Simulation summary

Formula; Case; Theory; Remark; Result
heavily indium-doped 3C-SiC (F-43m, doping concentration 1.8×10²¹ cm⁻³, 3.7% C-site substitution); periodic dopants in the neutral charge state, lattice vectors of the r2SCAN-relaxed undoped host; r²SCAN; not checked against measurements; "mean linear lattice strain if the cell were freed 1.352 %; linear lattice strain per dopant density 7.55 Å³; calculated change in the band gap from the dopants' lattice strain alone 0.026 eV"
Si (Fd-3m) with Al on 1.56% of the Si sites (7.7×10²⁰ cm⁻³); periodic array of neutral dopants, at the undoped r2SCAN lattice; r²SCAN; -; "mean linear lattice strain if the cell were freed 0.140 %; linear lattice strain per dopant density 1.80 Å³"
P6₃mc phase of GaN with 1.39% of its gallium atoms replaced by cadmium (6.1×10²⁰ cm⁻³); periodic dopants in the neutral charge state, lattice vectors of the r2SCAN-relaxed undoped host; r²SCAN; not checked against measurements; "mean linear lattice strain if the cell were freed 0.163 %; lattice strain along c if the cell were freed 0.208 %; lattice strain perpendicular to c if the cell were freed 0.141 %; linear lattice strain per dopant density 2.67 Å³; calculated change in the band gap from the dopants' lattice strain alone -0.035 eV"
InGaZnO4 (space group R3m) doped with 1.4×10²¹ cm⁻³ Sn on 11.1% of the In sites; regular array of neutral impurities, Ga and Zn on separate planes, crystal clamped at its undoped r2SCAN lattice; r²SCAN; not checked against measurements; "mean linear lattice strain if the cell were freed 0.151 %; lattice strain along c if the cell were freed 0.303 %; lattice strain perpendicular to c if the cell were freed 0.075 %; linear lattice strain per dopant density 1.11 Å³; calculated change in the band gap from the dopants' lattice strain alone -0.021 eV"
InGaZnO4 (R3m) doped with aluminum to 4.9×10²⁰ atoms/cm³ (4% of the gallium sites); regular array of neutral impurities, Ga and Zn on separate planes, crystal clamped at its undoped r2SCAN lattice; r²SCAN; not checked against measurements; "mean linear lattice strain if the cell were freed -0.059 %; lattice strain along c if the cell were freed -0.025 %; lattice strain perpendicular to c if the cell were freed -0.077 %; linear lattice strain per dopant density -1.21 Å³; calculated change in the band gap from the dopants' lattice strain alone 0.006 eV"
tellurium-doped InAs (F-43m) with a dopant concentration of 6.6×10²⁰ atoms/cm³ (3.7% of the arsenic replaced); ordered neutral dopants, lattice constants fixed at pristine r2SCAN+rVV10 values; r²SCAN; "not checked against measurements; rough, as the carriers share unlike valleys"; "mean linear lattice strain if the cell were freed 0.511 %; linear lattice strain per dopant density 7.76 Å³; calculated change in the band gap from the dopants' lattice strain alone -0.084 eV"
InGaZnO4 (space group R3m) doped with 3.1×10²¹ cm⁻³ Nb on 25% of the In sites; crystal with Ga and Zn in separate layers, periodic array of neutral dopants, at the undoped r2SCAN lattice, site symmetry 3m; r²SCAN; "not checked against measurements; another form is close in energy, and other methods may prefer it"; "mean linear lattice strain if the cell were freed 0.150 %; lattice strain along c if the cell were freed -0.132 %; lattice strain perpendicular to c if the cell were freed 0.291 %; linear lattice strain per dopant density 0.49 Å³; calculated change in the band gap from the dopants' lattice strain alone -0.010 eV"
Lu-substituted ZnO (P63mc, Zn-site dopant fraction 2.78%, dopant concentration 1.2×10²¹ cm⁻³); periodic dopants in the neutral charge state, lattice vectors of the r2SCAN-relaxed undoped host; r²SCAN; not checked against measurements; "mean linear lattice strain if the cell were freed 0.416 %; lattice strain along c if the cell were freed 0.219 %; lattice strain perpendicular to c if the cell were freed 0.515 %; linear lattice strain per dopant density 3.54 Å³; calculated change in the band gap from the dopants' lattice strain alone -0.015 eV"
Ga-substituted Si3Ge (P-4m2, 3.12% of Ge atoms replaced, dopant density 3.8×10²⁰ cm⁻³); periodically doped ordered alloy, neutral impurities, r2SCAN cell parameters from before doping; r²SCAN; not checked against measurements; "mean linear lattice strain if the cell were freed 0.006 %; lattice strain along c if the cell were freed 0.042 %; lattice strain perpendicular to c if the cell were freed -0.012 %; linear lattice strain per dopant density 0.15 Å³; calculated change in the band gap from the dopants' lattice strain alone -0.002 eV"
magnesium-doped GaAs (F-43m) with a dopant concentration of 6.9×10²⁰ atoms/cm³ (3.12% of the gallium replaced); periodic dopants in the neutral charge state, lattice vectors of the r2SCAN-relaxed undoped host; r²SCAN; -; "mean linear lattice strain if the cell were freed 0.155 %; linear lattice strain per dopant density 2.26 Å³"
GaN (P63mc) with Cd on 2.78% of the Ga sites (1.2×10²¹ cm⁻³); periodic array of neutral dopants, at the undoped r2SCAN lattice; r²SCAN; not checked against measurements; "mean linear lattice strain if the cell were freed 0.324 %; lattice strain along c if the cell were freed 0.448 %; lattice strain perpendicular to c if the cell were freed 0.263 %; linear lattice strain per dopant density 2.66 Å³; calculated change in the band gap from the dopants' lattice strain alone -0.071 eV"
4H-SiC (P63mc) with N on 1.56% of the Si sites (7.6×10²⁰ cm⁻³); periodic array of neutral dopants, site beside 4 C (quasi-cubic), at the undoped r2SCAN lattice, site symmetry m; r²SCAN; "not checked against measurements; another form is close in energy, and other methods may prefer it"; "mean linear lattice strain if the cell were freed -0.137 %; lattice strain along c if the cell were freed -0.252 %; lattice strain perpendicular to c if the cell were freed -0.079 %; linear lattice strain per dopant density -1.81 Å³; calculated change in the band gap from the dopants' lattice strain alone 0.009 eV"
heavily arsenic-doped 3C-SiC (F-43m, doping concentration 1.8×10²¹ cm⁻³, 3.7% C-site substitution); periodic dopants in the neutral charge state, lattice vectors of the r2SCAN-relaxed undoped host; r²SCAN; not checked against measurements; "mean linear lattice strain if the cell were freed 0.906 %; linear lattice strain per dopant density 5.06 Å³; calculated change in the band gap from the dopants' lattice strain alone 0.018 eV"
niobium-doped 2H-MoSe2 (P63/mmc) at a doping concentration of 2.0×10²¹ cm⁻³ (12.5% of Mo sites); charge-neutral periodic doped supercell of the layered bulk, at the pristine r2SCAN+rVV10 lattice parameters; r2SCAN+rVV10; "not checked against measurements; rough, as the carriers share unlike valleys"; "mean linear lattice strain if the cell were freed 0.130 %; lattice strain along c if the cell were freed -1.082 %; lattice strain perpendicular to c if the cell were freed 0.736 %; linear lattice strain per dopant density 0.64 Å³; calculated change in the band gap from the dopants' lattice strain alone -0.066 eV"
monoclinic β-Ga2O3 (C2/m) with 8.33% of the Ga atoms replaced by La (3.2×10²¹ cm⁻³); periodic array of neutral dopants, site beside 6 O, at the undoped r2SCAN lattice; r²SCAN; not checked against measurements; "mean linear lattice strain if the cell were freed 1.850 %; lattice strain along a if the cell were freed 1.238 %; lattice strain along b if the cell were freed 2.880 %; lattice strain normal to a and b if the cell were freed 1.432 %; linear lattice strain per dopant density 5.83 Å³; calculated change in the band gap from the dopants' lattice strain alone -0.445 eV"
Si3Ge (P-4m2) containing 1.5×10²¹ Te atoms/cm³ in place of 4.17% of the Si atoms; ordered alloy, periodic array of neutral dopants, site beside 2 Si and 2 Ge, at the undoped r2SCAN lattice, site symmetry mm2; r²SCAN; "not checked against measurements; another form is close in energy, and other methods may prefer it; rough, as the carriers share unlike valleys"; "mean linear lattice strain if the cell were freed 0.606 %; lattice strain along c if the cell were freed 0.666 %; lattice strain perpendicular to c if the cell were freed 0.575 %; linear lattice strain per dopant density 4.02 Å³; calculated change in the band gap from the dopants' lattice strain alone 0.036 eV"